DFT results

DD-PBE0 on HSE06 geometries run on h-BN in P63/mmc, No. 194, B-Be pair (B_N–Be_B), at the measured lattice, charge 0, spin 1/2, about Cs symmetry finished: total spin-up minus spin-down population of the B atoms = 0.72 electrons, total spin-up minus spin-down population of the Be atoms = 0.09 electrons, total spin-up minus spin-down population of the N atoms = 0.19 electrons